Calculated properties

SCAN+rVV10 run on PbNa2I4 in Imma, No. 74, Imma site ordering, fraction of unlike pairs = 46% (remark: doubtful: it includes the strain energy of another functional's geometry) finished: ΔE relative to the Cmmm configuration = 38.16 meV atom⁻¹
DFT-r2SCAN run on Ca2SiTe4 in P2/m, No. 10 (remark: doubtful: it includes the strain energy of another functional's geometry) finished: ΔE relative to the Cmmm configuration = 188.8 meV atom⁻¹
r²SCAN-L run on HfTi2Zn2Al2 in C2/m (remark: doubtful: it includes the strain energy of another functional's geometry) finished: ΔE relative to the Cmmm configuration = -1.588 meV atom⁻¹
PET-OMat-S (machine-learned potential) run on Co6FeMn in Pmmm, No. 47 finished: ΔE relative to the Cmmm configuration = 0.036 meV atom⁻¹
GFN1-xTB (tight binding) run on Pb4SSeTe2 in Imma, No. 74, Imma site ordering, fraction of unlike pairs = 46% finished: ΔE relative to the Cmmm configuration = -99.69 meV atom⁻¹
OFR2 run on Pd4TiHf in P4/mmm, No. 123 (remark: doubtful: it includes the strain energy of another functional's geometry) finished: ΔE relative to the Cmmm configuration = 2.137 meV atom⁻¹
DFT-HSE06 run on TiZr3Se8 in Imm2, No. 44 finished: ΔE relative to the Cmmm configuration = 1.393 meV atom⁻¹
r²SCAN0 run on Cd3MgO4 in Cmmm, No. 65, ordered Imma structure (remark: doubtful: it includes the strain energy of another functional's geometry) finished: ΔE relative to the Cmmm configuration = 0.013 meV atom⁻¹